Calculations on monoclinic Cu$_{2}$CdGeTeS$_{3}$ (Cm) with Boltzmann equation in r2SCAN+rVV10 yield a fractional contribution of intermode tunnelling to κ$_{ph}$ at T = 300 K from the phonon Boltzmann equation in r2SCAN of 2.47 %, a max/min LTC anisotropy at 300 K (DFT-r2SCAN + BTE) of 1.24, a lowest principal lattice thermal conductivity at 300 K from the phonon Boltzmann equation with r2SCAN force constants of 3.17 W/m-K, a mean phonon Γ/ω at 300 K (r2SCAN BTE) of 2.41 % and an average lattice thermal conductivity at 300 K from the Boltzmann transport equation with r2SCAN of 3.59 W/m-K.
With r²SCAN, we obtain for monoclinic Na$_{2}$Mg$_{2}$O$_{3}$ (P2$_{1}$/c) an elastic shear modulus of 41 GPa and an E-modulus of 105 GPa.